Cs₂GeBr₄ClI (#107)
functional: DFT-LDA
remark: doubtful: it includes the strain energy of another functional's geometry
enthalpy of mixing ΔH_mix from the I4mm end members Cs₂GeCl₅I and Cs₂GeBr₅I: 3.021 meV/atom